Simulation summary

crystal	symmetry	functional	ΔH_f [eV/atom]
La2Pd3Cu	Pmm2, orthorhombic	r²SCAN	-0.69